First-principles data

We ran MACE-MPA-0 (machine-learned potential) on URhIn (P-62m) (+1.5% biaxial strain in the (0001) plane, other dimensions held) and found that its energy relative to the unstrained cell is 6.603 meV/atom and its mean in-plane stress, positive in tension is 3.248 GPa.
When Zr$_3$PtS$_6$Se$_2$ (P3m1) (biaxial ε$_∥$ = -1.5%, (0001) plane) is calculated with MACE-MPA-0+D3(BJ) (machine-learned potential), the energy relative to the unstrained cell is 5.098 meV/atom and the mean in-plane stress, positive in tension is -2.547 GPa.
When Ni$_3$Ag$_3$Sn$_2$ (P4mm) (biaxial ε$_∥$ = -1.2%, (001) plane) is calculated with PET-OMat-S (machine-learned potential) (remark: doubtful: it relaxed to a cell whose proportions differ from the given one's by over 8%), the energy relative to the unstrained cell is 0.858 meV/atom and the mean in-plane stress, positive in tension is -0.793 GPa.
We ran SevenNet-0 (machine-learned potential) on Al$_2$SSe$_2$ (I4$_1$md) (uniaxial strain ε = -2.4% along [110]) and found that its energy relative to the unstrained cell is 0.565 meV/atom and its uniaxial stress, positive in tension is -0.264 GPa.
We ran PET-OMat-S (machine-learned potential) on Gd$_2$Mn$_2$O$_7$ (C2/m) (uniaxial strain ε = -1.2% along [100]) and found that its energy relative to the unstrained cell is 0.605 meV/atom and its uniaxial stress, positive in tension is -1.034 GPa.
When rock-salt NaF (Fm-3m) (+1.6% biaxial strain in the (001) plane, other dimensions held) is calculated with SevenNet-l3i5 (machine-learned potential), the energy relative to the unstrained cell is 2.057 meV/atom and the mean in-plane stress, positive in tension is 1.515 GPa.
When Ru$_6$Cu$_2$IrCo$_6$ (Cm) (uniaxial strain ε = +0.8% along [001]) is calculated with PET-OMat-S (machine-learned potential) (remark: not the ground state), the energy relative to the unstrained cell is 0.805 meV/atom and the uniaxial stress, positive in tension is 2.573 GPa.
We ran MACE-MPA-0 (machine-learned potential) on FeCo$_3$Ni$_4$ (Immm) (biaxial ε$_∥$ = +0.8%, (100) plane) and found that its energy relative to the unstrained cell is 1.030 meV/atom and its mean in-plane stress, positive in tension is 1.824 GPa.
When CaCd$_2$P$_2$ (P$\bar{3}$m1) (biaxial ε$_∥$ = -2%, (0001) plane) is calculated with PET-MAD-S 1.6 (machine-learned potential), the energy relative to the unstrained cell is 7.939 meV/atom and the mean in-plane stress, positive in tension is -2.919 GPa.
We ran GGA-PBEsol on Mn2CoInN (P4/mmm) (-2% biaxial strain in the (001) plane) (remark: doubtful) and found that its energy relative to the unstrained cell is 13.66 meV/atom.
We ran LDA on RhNi7 (Fm-3m) (-2.4% biaxial strain in the (001) plane, other dimensions held) and found that its energy relative to the unstrained cell is 22.32 meV/atom and its mean in-plane stress, positive in tension is -15.09 GPa.
We ran GGA-PBEsol on Mn2CoAl3 (P4/mmm) (-1.5% biaxial strain in the (001) plane) and found that its energy relative to the unstrained cell is 4.038 meV/atom and its mean in-plane stress, positive in tension is -3.510 GPa.
When Ba$_2$SrAl$_2$SnO$_9$ (P$\bar{3}$m1) (+2.25% biaxial strain parallel to (0001), zero out-of-plane strain) is calculated with PET-OMat-S (machine-learned potential), the energy relative to the unstrained cell is 12.90 meV/atom and the mean in-plane stress, positive in tension is 6.772 GPa.
We ran PET-MAD-S 1.6 (machine-learned potential) on ZrIrNiSn (R3m) (uniaxial strain ε = +1.2% along [11$\bar{2}$0]) and found that its energy relative to the unstrained cell is 0.230 meV/atom and its uniaxial stress, positive in tension is 0.856 GPa.
We ran MACE-MPA-0+D3(BJ) (machine-learned potential) on SnGe$_4$SiN$_8$ (Pm) ([100]–[010] shear strain: +5.4%) and found that its energy relative to the unstrained cell is 4.974 meV/atom and its shear stress is 2.278 GPa.
We ran PET-OMat-S (machine-learned potential) on θ-tantalum mononitride ([1$\bar{1}$00]–[11$\bar{2}$0] shear strain: +2.25%) and found that its energy relative to the unstrained cell is 3.809 meV/atom and its shear stress is 4.997 GPa.